DFT results

At the r²SCAN level, a neutral Cu-on-Ag antisite in Ag2CuSnSe4 (I-42m) (32-atom cell) shows an average DOS within approximately ±0.4 eV of the Fermi level of 0.506 states/eV per atom.

According to GGA-PBEsol, carbon on the nitrogen site (CN) (site 3 of 3) in HfTa5N6 (P-3m1) (substituted fraction x = 1/24) has an average DOS within approximately ±0.4 eV of the Fermi level of 0.312 states/eV per atom.

According to HSE12s, lead on the tantalum site (PbTa) (site 1 of 3) in TiTaC2 (P4mm) (substituted fraction x = 1/12) has an average DOS within approximately ±0.4 eV of the Fermi level of 0.217 states/eV per atom.

According to PBEsol+SOC, B20 PdAl has an average DOS within approximately ±0.4 eV of the Fermi level of 0.269 states/eV per atom.

At the HSE level, the neutral scandium vacancy (VSc) in ScPdZn4 (F-43m) (calculated in a cell of 24 atoms) (remark: doubtful) shows an average DOS within approximately ±0.4 eV of the Fermi level of 0.344 states/eV per atom.

According to HSE, the neutral aluminum vacancy (VAl) in Y4AlS3 (Cmmm) (calculated in a cell of 32 atoms) has an average DOS within approximately ±0.4 eV of the Fermi level of 0.337 states/eV per atom.

According to r2SCAN+SOC, magnesium on the calcium site (MgCa) in BaCaAg2Zn2 (C2/m) (substituted fraction x = 1/4) has an average DOS within approximately ±0.4 eV of the Fermi level of 0.564 states/eV per atom.

At the rVV10 level, antimony on the selenium site (SbSe) (site 6 of 7) in Ti2Pt2SSe7 (P3m1) (substituted fraction x = 1/21) shows an average DOS within approximately ±0.4 eV of the Fermi level of 0.396 states/eV per atom.